Relaxed structures from a DFT study of the reaction N-H* + Al(OiPr)3 → N-Al(OiPr)2* + iPrOH (first ligand exchange) on β-Si3N4(0001) with 6.0 NH2 and 6.0 NH per nm²

They can include metastable forms, forms that only their symmetry keeps from distorting, and reference structures, such as a clean host or a free molecule. Many lattices were held, and may come from another functional. Learned potentials proposed many of the starting structures, and made any amorphous part.

A slab (1 Al, 9 C, 66 H, 69 N, 3 O and 45 Si atoms), relaxed in r2SCAN+rVV10 with the first 60 atoms held:
193
Lattice="13.1581 0 0 -6.5791 11.3953 0 0 0 27.5" pbc="T T F"
H 10.907 0.976 6
H 6.859 1.361 6
H 1.971 1.461 6
H 4.328 4.775 6
H 0.28 5.159 6
H 8.55 5.26 6
H -2.251 8.573 6
H 6.859 8.958 6
H 1.971 9.058 6
H 4.546 1.866 6.36
H -0.657 2.727 6.36
H 9.268 3.005 6.359
H -2.033 5.664 6.36
H 5.922 6.525 6.36
H 2.69 6.803 6.359
H 4.546 9.463 6.36
H -0.657 10.323 6.36
H -3.89 10.602 6.359
N 8.772 0 7.197
Si 10.487 0.212 7.197
Si 7.731 1.378 7.197
Si 1.52 2.207 7.197
N -0.203 2.392 7.197
N 4.609 2.426 7.197
N 8.752 2.779 7.197
N 2.193 3.798 7.197
Si 3.908 4.011 7.197
Si 1.152 5.177 7.197
Si 8.099 6.006 7.197
N -1.97 6.225 7.197
N 6.376 6.19 7.197
N 2.173 6.577 7.197
N -4.386 7.597 7.197
Si -2.672 7.809 7.197
Si 7.731 8.975 7.197
Si 1.52 9.804 7.197
N -0.203 9.989 7.197
N 4.609 10.023 7.197
N -4.406 10.375 7.197
N 4.386 0 8.649
N 10.985 1.02 8.649
N 1.97 1.372 8.649
N 6.782 1.406 8.649
Si 5.059 1.591 8.649
Si -1.152 2.42 8.649
Si 9.251 3.586 8.649
N -2.193 3.798 8.649
N 4.406 4.818 8.649
N 0.203 5.205 8.649
N 8.549 5.171 8.649
Si -1.52 5.39 8.649
Si 5.427 6.218 8.649
Si 2.672 7.384 8.649
N 4.386 7.597 8.649
N -2.173 8.617 8.649
N 1.97 8.969 8.649
N 6.782 9.003 8.649
Si 5.059 9.188 8.649
Si -1.152 10.017 8.649
Si -3.908 11.183 8.649
N 8.769 0.001 10.12
Si 10.489 0.207 10.101
Si 7.737 1.395 10.106
Si 1.504 2.207 10.103
N -0.219 2.393 10.095
N 4.617 2.409 10.097
N 8.76 2.795 10.094
N 2.192 3.797 10.129
Si 3.913 3.994 10.1
Si 1.157 5.185 10.101
Si 8.088 6.007 10.101
N -1.96 6.215 10.094
N 6.362 6.189 10.093
N 2.182 6.587 10.091
N -4.385 7.598 10.127
Si -2.665 7.798 10.102
Si 7.739 8.987 10.103
Si 1.506 9.81 10.088
N -0.219 9.985 10.099
N 4.612 10.01 10.1
N -4.4 10.391 10.097
N 10.972 1.019 11.547
Si 2.675 7.393 11.544
N 1.966 8.973 11.537
N 1.952 1.379 11.558
N 6.801 1.422 11.56
Si 5.086 1.586 11.561
Si -1.168 2.412 11.555
Si 9.248 3.604 11.557
N -2.191 3.806 11.645
N 4.407 4.8 11.553
N 0.216 5.226 11.556
N 8.534 5.18 11.555
Si -1.505 5.39 11.557
Si 5.419 6.199 11.551
N 4.391 7.59 11.645
N -2.174 8.6 11.559
N 6.798 9.005 11.562
Si 5.077 9.18 11.554
Si -1.165 10 11.561
Si -3.91 11.203 11.558
N -2.189 11.393 11.657
N -0.162 2.416 12.936
N 4.559 2.451 12.936
N 8.749 2.74 12.935
N 6.424 6.211 12.934
N -2.01 6.258 12.94
N 2.186 6.523 12.942
N -0.15 9.978 12.946
N 4.568 10.061 12.926
N -4.412 10.333 12.943
Si 10.485 0.244 13.024
Si 7.721 1.383 13.046
Si 1.532 2.212 13.021
Si 3.896 4.018 13.014
Si 1.137 5.16 13.022
Si 8.121 6 13.024
Si -2.679 7.826 13.028
Si 7.735 8.961 13.02
Si 1.542 9.851 12.956
N 8.777 0.011 13.141
N 2.19 3.803 13.176
N 8.77 7.593 13.179
H 4.147 1.82 13.624
H -0.514 3.072 13.635
H -2.411 5.622 13.63
H 2.979 6.398 13.578
H -3.649 10.278 13.621
H 9.475 2.721 13.651
H 6.031 6.816 13.65
H -0.511 10.582 13.683
H 4.886 9.623 13.783
H 1.728 7.954 14.237
N 2.102 1.393 14.429
N 4.336 4.927 14.421
N 0.146 5.102 14.43
N 8.67 5.182 14.435
N -2.274 8.732 14.434
N 2.03 8.926 14.407
H 3.052 8.875 14.37
N 10.907 1.088 14.452
N 6.806 1.369 14.472
N 6.755 8.961 14.465
H 1.819 0.435 14.577
H 11.881 1.304 14.608
H 6.028 1.993 14.606
H 8.357 4.238 14.616
H 5.325 5.062 14.585
H -0.513 5.855 14.58
H -1.318 8.959 14.677
H 6.492 9.867 14.838
H 6.882 0.642 15.177
H 7.154 8.412 15.217
H 10.473 0.645 15.263
H 2.073 1.929 15.286
H 3.875 4.614 15.266
H 0.643 4.882 15.284
H 8.707 5.735 15.28
H -2.808 8.495 15.26
H -2.271 11.278 15.761
H 2.302 6.515 15.958
Al 1.651 9.497 16.219
O 0.111 10.298 16.181
O 3.031 10.52 16.488
H 4.232 7.896 16.654
C -1.931 11.372 16.796
H 5.12 0.959 16.915
C 2.349 6.875 17.006
H 11.994 0.136 17.089
O 1.571 8.037 17.142
H -1.453 9.297 17.065
C -0.937 10.271 17.135
H 10.014 1.723 17.164
H 4.416 6.233 17.246
C 3.814 7.144 17.332
H -2.804 11.329 17.455
H 8.444 1.141 17.726
H 0.714 5.627 17.658
C 3.423 11.036 17.748
H 2.307 4.839 17.775
H 5.262 9.9 17.774
C 9.521 1.079 17.899
C 1.769 5.786 17.895
C 4.936 10.938 17.877
H 3.9 7.525 18.355
C -0.405 10.409 18.553
H 2.972 10.431 18.556
H 0.092 11.376 18.68
H 0.31 9.61 18.772
H 5.278 11.317 18.845
H 9.741 1.466 18.899
H 1.834 6.09 18.945
H -1.218 10.345 19.284

A slab (1 Al, 6 C, 58 H, 69 N, 2 O and 45 Si atoms), relaxed in r2SCAN+rVV10 with the first 60 atoms held:
181
Lattice="13.1581 0 0 -6.5791 11.3953 0 0 0 27.5" pbc="T T F"
H 10.907 0.976 6
H 6.859 1.361 6
H 1.971 1.461 6
H 4.328 4.775 6
H 0.28 5.159 6
H 8.55 5.26 6
H -2.251 8.573 6
H 6.859 8.958 6
H 1.971 9.058 6
H 4.546 1.866 6.36
H -0.657 2.727 6.36
H 9.269 3.005 6.359
H -2.033 5.664 6.36
H 5.922 6.525 6.36
H 2.689 6.803 6.359
H 4.546 9.463 6.36
H -0.657 10.323 6.36
H -3.89 10.602 6.359
N 8.772 0 7.197
Si 10.487 0.212 7.197
Si 7.731 1.379 7.197
Si 1.52 2.207 7.197
N -0.203 2.392 7.197
N 4.609 2.426 7.197
N 8.752 2.779 7.197
N 2.193 3.798 7.197
Si 3.908 4.011 7.197
Si 1.152 5.177 7.197
Si 8.099 6.006 7.197
N -1.97 6.225 7.197
N 6.376 6.191 7.197
N 2.173 6.577 7.197
N -4.386 7.597 7.197
Si -2.672 7.809 7.197
Si 7.731 8.975 7.197
Si 1.52 9.804 7.197
N -0.203 9.989 7.197
N 4.609 10.023 7.197
N -4.406 10.375 7.197
N 4.386 0 8.649
N 10.985 1.02 8.649
N 1.97 1.372 8.649
N 6.783 1.406 8.649
Si 5.059 1.591 8.649
Si -1.152 2.42 8.649
Si 9.251 3.586 8.649
N -2.193 3.799 8.649
N 4.406 4.818 8.649
N 0.203 5.205 8.649
N 8.549 5.171 8.649
Si -1.52 5.389 8.649
Si 5.427 6.218 8.649
Si 2.672 7.384 8.649
N 4.386 7.597 8.649
N -2.173 8.617 8.649
N 1.97 8.969 8.649
N 6.782 9.003 8.649
Si 5.059 9.188 8.649
Si -1.152 10.017 8.649
Si -3.908 11.183 8.649
N 8.772 0.004 10.118
Si 10.494 0.204 10.095
Si 7.741 1.394 10.098
Si 1.509 2.207 10.1
N -0.213 2.401 10.088
N 4.611 2.405 10.091
N 8.756 2.801 10.097
N 2.193 3.797 10.126
Si 3.913 3.996 10.103
Si 1.158 5.186 10.102
Si 8.086 6.01 10.102
N -1.959 6.215 10.096
N 6.361 6.195 10.097
N 2.183 6.588 10.096
N -4.387 7.602 10.137
Si -2.665 7.798 10.104
Si 7.732 8.988 10.099
Si 1.51 9.81 10.091
N -0.218 9.978 10.1
N 4.609 10.011 10.095
N -4.402 10.388 10.098
N 10.992 1.022 11.53
N 6.791 1.41 11.545
Si 5.072 1.56 11.541
Si -1.157 2.419 11.548
N 1.973 8.977 11.538
N 6.775 9.013 11.545
N 1.959 1.373 11.554
Si 9.249 3.612 11.56
N -2.188 3.809 11.648
N 4.411 4.796 11.555
N 0.223 5.238 11.562
N 8.538 5.19 11.56
Si -1.499 5.395 11.562
Si 5.411 6.205 11.554
Si 2.673 7.398 11.55
N -2.17 8.592 11.568
Si 5.047 9.212 11.581
Si -1.148 9.984 11.572
Si -3.919 11.191 11.565
N 4.384 7.599 11.657
N -2.192 11.364 11.659
N -0.136 2.443 12.92
N 4.56 2.404 12.915
N 8.741 2.754 12.944
N 6.425 6.242 12.927
N -2.028 6.254 12.947
Si 10.506 0.232 12.994
Si 7.723 1.384 13.006
Si 1.557 2.229 13.011
Si 3.932 3.98 13.024
Si 1.161 5.169 13.023
Si 8.107 6.005 13.028
N 2.176 6.551 12.957
Si -2.694 7.824 13.029
Si 7.696 8.947 12.989
Si 1.59 9.849 12.971
N -0.12 9.982 12.959
N 4.549 10.04 12.974
N -4.445 10.323 12.958
N 8.787 0.035 13.13
N 2.216 3.819 13.156
N 8.752 7.604 13.202
H 4.135 1.782 13.603
H 9.519 2.641 13.604
H -0.469 3.13 13.599
H -2.44 5.613 13.627
H -3.669 10.241 13.621
H -0.441 10.694 13.621
H 2.892 6.606 13.683
H 5.939 6.564 13.761
N 10.896 1.217 14.36
N 6.731 1.267 14.417
N 2.138 1.416 14.414
H 11.876 1.464 14.422
N 0.155 5.081 14.421
N 8.649 5.184 14.441
N -2.266 8.746 14.426
N 6.628 9.026 14.443
N 2.261 9.063 14.418
H 5.582 4.455 14.497
N 4.573 4.577 14.494
H 1.912 8.117 14.548
H 1.881 0.458 14.587
H 6.016 1.97 14.555
H 8.414 4.208 14.555
H -0.524 5.817 14.561
H -1.289 8.967 14.558
Al 4.437 9.089 14.574
H 4.41 5.554 14.731
H 6.738 9.968 14.821
O 4.394 7.389 15.134
H 10.633 0.717 15.206
H 6.991 8.393 15.153
H 2.021 9.612 15.242
H 7.253 1.106 15.27
H 2.202 1.968 15.259
H 0.644 4.855 15.277
H 8.603 5.699 15.309
H -2.702 8.443 15.287
H 0.073 0.148 16.036
O 4.357 10.156 15.978
H 1.975 6.78 16.202
H 2.966 5.304 16.255
C 4.095 7.146 16.514
C 2.835 6.302 16.682
H 5.484 5.503 16.773
C 12.67 0.14 16.974
H 12.067 1.053 16.994
H 3.904 8.108 17.003
H 6.187 7.108 17.073
C 5.194 10.305 17.098
C 5.29 6.493 17.197
H 5.849 9.418 17.205
H 2.599 6.193 17.746
H 0.228 0.185 17.801
H 5.11 6.377 18.27
H 3.692 11.289 18.285
C 4.348 10.416 18.362
H 3.72 9.532 18.497
H 4.976 10.531 19.251

A slab (1 Al, 6 C, 58 H, 69 N, 2 O and 45 Si atoms), relaxed in r2SCAN+rVV10 with the first 60 atoms held:
181
Lattice="13.1581 0 0 -6.5791 11.3953 0 0 0 27.5" pbc="T T F"
H 10.907 0.976 6
H 6.859 1.361 6
H 1.971 1.461 6
H 4.328 4.775 6
H 0.28 5.159 6
H 8.55 5.26 6
H -2.251 8.573 6
H 6.859 8.958 6
H 1.971 9.058 6
H 4.546 1.866 6.36
H -0.657 2.727 6.36
H 9.269 3.005 6.359
H -2.033 5.664 6.36
H 5.922 6.525 6.36
H 2.689 6.803 6.359
H 4.546 9.463 6.36
H -0.657 10.323 6.36
H -3.89 10.602 6.359
N 8.772 0 7.197
Si 10.487 0.212 7.197
Si 7.731 1.379 7.197
Si 1.52 2.207 7.197
N -0.203 2.392 7.197
N 4.609 2.426 7.197
N 8.752 2.779 7.197
N 2.193 3.798 7.197
Si 3.908 4.011 7.197
Si 1.152 5.177 7.197
Si 8.099 6.006 7.197
N -1.97 6.225 7.197
N 6.376 6.191 7.197
N 2.173 6.577 7.197
N -4.386 7.597 7.197
Si -2.672 7.809 7.197
Si 7.731 8.975 7.197
Si 1.52 9.804 7.197
N -0.203 9.989 7.197
N 4.609 10.023 7.197
N -4.406 10.375 7.197
N 4.386 0 8.649
N 10.985 1.02 8.649
N 1.97 1.372 8.649
N 6.783 1.406 8.649
Si 5.059 1.591 8.649
Si -1.152 2.42 8.649
Si 9.251 3.586 8.649
N -2.193 3.799 8.649
N 4.406 4.818 8.649
N 0.203 5.205 8.649
N 8.549 5.171 8.649
Si -1.52 5.389 8.649
Si 5.427 6.218 8.649
Si 2.672 7.384 8.649
N 4.386 7.597 8.649
N -2.173 8.617 8.649
N 1.97 8.969 8.649
N 6.782 9.003 8.649
Si 5.059 9.188 8.649
Si -1.152 10.017 8.649
Si -3.908 11.183 8.649
N 8.772 0.003 10.119
Si 10.494 0.203 10.094
Si 7.741 1.394 10.098
Si 1.508 2.207 10.101
N -0.213 2.401 10.088
N 4.611 2.404 10.092
N 8.756 2.801 10.097
N 2.192 3.797 10.126
Si 3.913 3.996 10.102
Si 1.158 5.186 10.103
Si 8.086 6.01 10.102
N -1.959 6.215 10.096
N 6.361 6.194 10.097
N 2.182 6.588 10.096
N -4.386 7.601 10.137
Si -2.664 7.798 10.104
Si 7.733 8.988 10.098
Si 1.51 9.81 10.092
N -0.217 9.978 10.1
N 4.609 10.01 10.095
N -4.401 10.388 10.099
N 10.992 1.021 11.527
N 6.792 1.41 11.546
Si 5.072 1.559 11.542
Si -1.158 2.419 11.546
N 1.975 8.978 11.54
N 6.776 9.012 11.544
N 1.958 1.373 11.555
Si 9.248 3.613 11.558
N -2.19 3.809 11.646
N 4.41 4.795 11.554
N 0.222 5.238 11.563
N 8.536 5.19 11.56
Si -1.5 5.395 11.562
Si 5.41 6.205 11.554
Si 2.673 7.397 11.551
N -2.169 8.592 11.568
Si 5.049 9.21 11.581
Si -1.146 9.984 11.573
Si -3.917 11.192 11.565
N 4.384 7.599 11.655
N -2.191 11.364 11.66
N -0.141 2.44 12.919
N 4.558 2.404 12.916
N 8.741 2.754 12.943
N 6.423 6.244 12.928
N -2.03 6.253 12.947
Si 10.51 0.227 12.989
Si 7.725 1.382 13.005
Si 1.552 2.227 13.013
Si 3.927 3.98 13.022
Si 1.159 5.17 13.024
Si 8.105 6.006 13.028
N 2.176 6.55 12.957
Si -2.695 7.824 13.03
Si 7.698 8.949 12.986
Si 1.594 9.848 12.976
N -0.117 9.983 12.961
N 4.554 10.039 12.975
N -4.444 10.325 12.958
N 8.791 0.036 13.132
N 2.212 3.817 13.155
N 8.75 7.604 13.202
H 4.136 1.78 13.604
H 9.523 2.642 13.598
H -0.475 3.126 13.599
H -2.443 5.612 13.627
H -3.671 10.245 13.623
H -0.437 10.697 13.621
H 2.888 6.611 13.686
H 5.933 6.559 13.762
N 10.896 1.22 14.35
N 6.732 1.264 14.416
N 2.122 1.417 14.422
N 0.152 5.084 14.422
N 8.647 5.183 14.44
N -2.267 8.748 14.425
N 6.633 9.036 14.443
N 2.269 9.066 14.424
H 11.875 1.456 14.452
H 8.408 4.206 14.546
H 5.571 4.466 14.503
N 4.561 4.58 14.493
H -1.29 8.977 14.548
H 1.852 0.463 14.606
H 6.018 1.968 14.555
H -0.526 5.822 14.556
H 1.922 8.121 14.561
Al 4.455 9.095 14.586
H 4.389 5.556 14.729
H 6.776 9.969 14.834
O 4.398 7.391 15.136
H 6.986 8.383 15.139
H 10.562 0.766 15.193
H 2.034 9.619 15.248
H 7.25 1.096 15.27
H 2.205 1.975 15.26
H 0.642 4.868 15.281
H 8.581 5.692 15.311
H -2.689 8.436 15.289
O 4.349 10.12 16.014
H 2.894 5.368 16.23
H 12.522 0.013 16.266
H 1.981 6.895 16.298
C 4.135 7.129 16.523
H 5.39 5.371 16.743
C 2.835 6.35 16.711
C 5.231 10.801 16.864
H 6.247 6.911 16.957
H 4.024 8.089 17.041
C 5.308 6.382 17.148
H 10.46 1.093 17.158
H 6.631 9.151 17.151
C 11.016 0.362 17.75
C 6.051 9.86 17.744
H 2.644 6.197 17.778
H 5.183 6.308 18.233
H 3.718 11.183 18.343
H 11.673 0.909 18.432
H 5.392 9.285 18.402
H 6.748 10.427 18.369

A slab (1 Al, 6 C, 58 H, 69 N, 2 O and 45 Si atoms), relaxed in r2SCAN+rVV10 with the first 60 atoms held:
181
Lattice="13.1581 0 0 -6.5791 11.3953 0 0 0 27.5" pbc="T T F"
H 10.907 0.976 6
H 6.859 1.361 6
H 1.971 1.461 6
H 4.328 4.775 6
H 0.28 5.159 6
H 8.55 5.26 6
H -2.251 8.573 6
H 6.859 8.958 6
H 1.971 9.058 6
H 4.546 1.866 6.36
H -0.657 2.727 6.36
H 9.269 3.005 6.359
H -2.033 5.664 6.36
H 5.922 6.525 6.36
H 2.689 6.803 6.359
H 4.546 9.463 6.36
H -0.657 10.323 6.36
H -3.89 10.602 6.359
N 8.772 0 7.197
Si 10.487 0.212 7.197
Si 7.731 1.379 7.197
Si 1.52 2.207 7.197
N -0.203 2.392 7.197
N 4.609 2.426 7.197
N 8.752 2.779 7.197
N 2.193 3.798 7.197
Si 3.908 4.011 7.197
Si 1.152 5.177 7.197
Si 8.099 6.006 7.197
N -1.97 6.225 7.197
N 6.376 6.191 7.197
N 2.173 6.577 7.197
N -4.386 7.597 7.197
Si -2.672 7.809 7.197
Si 7.731 8.975 7.197
Si 1.52 9.804 7.197
N -0.203 9.989 7.197
N 4.609 10.023 7.197
N -4.406 10.375 7.197
N 4.386 0 8.649
N 10.985 1.02 8.649
N 1.97 1.372 8.649
N 6.783 1.406 8.649
Si 5.059 1.591 8.649
Si -1.152 2.42 8.649
Si 9.251 3.586 8.649
N -2.193 3.799 8.649
N 4.406 4.818 8.649
N 0.203 5.205 8.649
N 8.549 5.171 8.649
Si -1.52 5.389 8.649
Si 5.427 6.218 8.649
Si 2.672 7.384 8.649
N 4.386 7.597 8.649
N -2.173 8.617 8.649
N 1.97 8.969 8.649
N 6.782 9.003 8.649
Si 5.059 9.188 8.649
Si -1.152 10.017 8.649
Si -3.908 11.183 8.649
N 8.772 0.003 10.118
Si 10.494 0.203 10.094
Si 7.741 1.394 10.098
Si 1.509 2.207 10.101
N -0.214 2.401 10.088
N 4.611 2.404 10.092
N 8.756 2.801 10.097
N 2.192 3.797 10.127
Si 3.913 3.996 10.103
Si 1.158 5.186 10.102
Si 8.086 6.01 10.102
N -1.959 6.215 10.096
N 6.361 6.194 10.097
N 2.182 6.588 10.096
N -4.386 7.602 10.137
Si -2.664 7.798 10.104
Si 7.732 8.988 10.099
Si 1.51 9.81 10.092
N -0.217 9.978 10.1
N 4.609 10.01 10.096
N -4.402 10.389 10.099
N 10.993 1.02 11.528
N 6.791 1.41 11.546
Si 5.072 1.559 11.542
Si -1.158 2.418 11.546
N 1.975 8.978 11.54
N 6.776 9.012 11.545
N 1.958 1.373 11.555
Si 9.248 3.613 11.558
N -2.19 3.808 11.647
N 4.411 4.794 11.555
N 0.223 5.237 11.562
N 8.537 5.191 11.559
Si -1.5 5.394 11.561
Si 5.41 6.205 11.555
Si 2.673 7.397 11.551
N -2.169 8.592 11.568
Si 5.048 9.21 11.582
Si -1.146 9.984 11.572
Si -3.918 11.192 11.566
N 4.384 7.599 11.656
N -2.192 11.364 11.659
N -0.14 2.441 12.919
N 4.558 2.403 12.916
N 8.74 2.755 12.943
N 6.424 6.244 12.927
N -2.029 6.253 12.946
Si 10.509 0.227 12.991
Si 7.724 1.383 13.006
Si 1.552 2.227 13.014
Si 3.929 3.979 13.023
Si 1.159 5.168 13.024
Si 8.107 6.006 13.027
N 2.176 6.549 12.957
Si -2.693 7.824 13.029
Si 7.698 8.948 12.988
Si 1.593 9.848 12.975
N -0.117 9.984 12.959
N 4.553 10.038 12.977
N -4.446 10.324 12.959
N 8.791 0.036 13.133
N 2.214 3.816 13.156
N 8.752 7.604 13.202
H 4.137 1.779 13.606
H 9.523 2.642 13.597
H -0.474 3.128 13.598
H -2.441 5.612 13.626
H -3.674 10.248 13.626
H -0.44 10.695 13.622
H 2.889 6.609 13.685
H 5.935 6.558 13.762
N 10.897 1.221 14.35
N 6.733 1.266 14.418
N 2.12 1.415 14.424
N 0.15 5.08 14.42
N 8.648 5.183 14.439
N -2.262 8.745 14.425
N 6.63 9.03 14.444
N 2.265 9.063 14.422
H 11.876 1.459 14.451
H 5.579 4.456 14.499
N 4.57 4.578 14.492
H -1.283 8.968 14.549
H 1.843 0.464 14.608
H 6.021 1.97 14.561
H 8.405 4.208 14.55
H -0.525 5.82 14.555
H 1.916 8.117 14.552
Al 4.45 9.092 14.586
H 4.406 5.555 14.727
H 6.773 9.959 14.844
O 4.394 7.388 15.137
H 6.977 8.369 15.138
H 10.561 0.775 15.195
H 2.029 9.613 15.247
H 7.252 1.092 15.269
H 2.199 1.974 15.262
H 0.641 4.863 15.278
H 8.598 5.695 15.309
H -2.685 8.432 15.289
O 4.337 10.113 16.014
H 2.887 5.341 16.182
H 1.946 6.851 16.218
H 12.46 0.056 16.298
C 4.087 7.123 16.514
C 2.796 6.321 16.659
H 5.377 5.396 16.765
C 5.192 10.805 16.882
H 6.182 6.956 17.041
H 3.941 8.082 17.026
H 6.676 9.223 17.135
H 10.336 1.016 17.203
C 5.251 6.399 17.181
H 2.571 6.166 17.719
C 6.044 9.875 17.742
C 10.94 0.316 17.786
H 5.078 6.304 18.258
H 5.405 9.239 18.362
H 6.696 10.454 18.402
H 3.682 11.098 18.388
H 11.577 0.896 18.459

A slab (1 Al, 6 C, 58 H, 69 N, 2 O and 45 Si atoms), relaxed in r2SCAN+rVV10 with the first 60 atoms held:
181
Lattice="13.1581 0 0 -6.5791 11.3953 0 0 0 27.5" pbc="T T F"
H 10.907 0.976 6
H 6.859 1.361 6
H 1.971 1.461 6
H 4.328 4.775 6
H 0.28 5.159 6
H 8.55 5.26 6
H -2.251 8.573 6
H 6.859 8.958 6
H 1.971 9.058 6
H 4.546 1.866 6.36
H -0.657 2.727 6.36
H 9.268 3.005 6.359
H -2.033 5.664 6.36
H 5.922 6.525 6.36
H 2.69 6.803 6.359
H 4.546 9.463 6.36
H -0.657 10.323 6.36
H -3.89 10.602 6.359
N 8.772 0 7.197
Si 10.487 0.212 7.197
Si 7.731 1.378 7.197
Si 1.52 2.207 7.197
N -0.203 2.392 7.197
N 4.609 2.426 7.197
N 8.752 2.779 7.197
N 2.193 3.798 7.197
Si 3.908 4.011 7.197
Si 1.152 5.177 7.197
Si 8.099 6.006 7.197
N -1.97 6.225 7.197
N 6.376 6.19 7.197
N 2.173 6.577 7.197
N -4.386 7.597 7.197
Si -2.672 7.809 7.197
Si 7.731 8.975 7.197
Si 1.52 9.804 7.197
N -0.203 9.989 7.197
N 4.609 10.023 7.197
N -4.406 10.375 7.197
N 4.386 0 8.649
N 10.985 1.02 8.649
N 1.97 1.372 8.649
N 6.782 1.406 8.649
Si 5.059 1.591 8.649
Si -1.152 2.42 8.649
Si 9.251 3.586 8.649
N -2.193 3.798 8.649
N 4.406 4.818 8.649
N 0.203 5.205 8.649
N 8.549 5.171 8.649
Si -1.52 5.39 8.649
Si 5.427 6.218 8.649
Si 2.672 7.384 8.649
N 4.386 7.597 8.649
N -2.173 8.617 8.649
N 1.97 8.969 8.649
N 6.782 9.003 8.649
Si 5.059 9.188 8.649
Si -1.152 10.017 8.649
Si -3.908 11.183 8.649
Si 10.495 0.196 10.098
Si 7.74 1.384 10.092
Si 1.504 2.21 10.102
N -0.223 2.402 10.092
N 4.614 2.413 10.096
N 8.75 2.796 10.1
N 2.192 3.799 10.126
Si 3.912 4.001 10.103
Si 1.157 5.187 10.101
Si 8.085 6.005 10.105
N -1.962 6.214 10.099
N 6.361 6.186 10.096
N 2.187 6.581 10.088
N -4.382 7.595 10.137
Si -2.661 7.802 10.099
Si 7.741 8.985 10.102
Si 1.509 9.802 10.094
N -0.214 9.996 10.095
N 4.628 10.009 10.097
N -4.395 10.386 10.097
N 2.196 11.394 10.119
N 10.983 1.01 11.546
N 6.788 1.396 11.54
Si -1.186 2.424 11.542
Si 2.674 7.391 11.546
N -2.161 8.618 11.545
N 1.968 8.962 11.527
N 1.948 1.38 11.554
Si 5.07 1.583 11.551
Si 9.219 3.597 11.574
N 4.425 4.785 11.563
N 0.21 5.214 11.555
N 8.525 5.18 11.569
Si -1.508 5.393 11.565
Si 5.422 6.199 11.563
N 4.393 7.589 11.648
N 6.807 9.005 11.561
Si 5.085 9.177 11.559
Si -1.126 10.015 11.581
Si -3.91 11.204 11.555
N 4.389 0 11.655
N 10.936 3.811 11.66
N -0.197 2.447 12.916
N 6.43 6.229 12.948
N 2.183 6.498 12.92
N 4.594 10.046 12.943
N -4.382 10.309 12.929
Si 10.493 0.216 13.006
Si 7.73 1.292 12.976
Si 1.483 2.206 13.021
N 4.584 2.436 12.957
N 8.702 2.706 12.961
Si 3.897 4.008 13.025
Si 1.153 5.139 13.013
Si 8.123 6.019 13.031
N -1.994 6.283 12.958
Si -2.676 7.85 12.988
Si 7.729 8.971 13.029
Si 1.522 9.776 12.989
N -0.161 10.026 12.976
N 2.214 11.361 13.133
N 2.199 3.773 13.154
N -4.369 7.612 13.203
H 9.481 2.628 13.622
H -0.527 3.123 13.605
H -2.446 5.653 13.626
H 2.944 6.445 13.6
H 6.081 6.907 13.627
H 4.106 9.425 13.598
H 4.277 1.789 13.684
H -3.862 10.573 13.763
N 2.19 8.946 14.35
N 6.712 1.099 14.423
N 10.887 1.134 14.417
N 4.326 4.919 14.425
N 0.169 5.049 14.425
N 8.704 5.185 14.427
N -2.068 8.725 14.445
N 6.745 8.914 14.441
H 1.08 0.54 14.499
N 1.685 1.356 14.49
H 1.905 7.981 14.456
H 11.853 1.398 14.56
H 6.066 1.873 14.555
H 8.409 4.226 14.55
H 5.305 5.135 14.561
H -0.516 5.761 14.618
H 6.02 9.609 14.552
Al -0.928 10.587 14.584
H 2.616 1.015 14.723
H -1.341 8.13 14.844
O 4.194 0.08 15.128
H -2.816 8.758 15.136
H 7.305 1.027 15.248
H 1.971 9.465 15.192
H 10.476 0.774 15.269
H 3.894 4.598 15.282
H 0.614 4.69 15.258
H 8.641 5.707 15.291
H 7.214 8.704 15.311
O 0.012 10.175 16.016
H 3.188 2.382 16.232
H 4.966 2.401 16.319
H 0.344 8.151 16.255
C 4.083 0.422 16.517
H 1.931 0.211 16.717
C 4.06 1.935 16.719
C 0.171 9.067 16.859
H -3.743 10.094 16.929
H 4.966 0.033 17.039
H 2.307 9.409 17.149
C -3.734 11.17 17.126
H -1.955 8.675 17.151
C -1.048 8.815 17.743
C 1.398 9.278 17.742
H 4.012 2.17 17.787
H -3.745 11.307 18.212
H 1.254 10.179 18.347
H -0.901 7.919 18.353
H 1.553 8.428 18.413
H -1.215 9.664 18.413
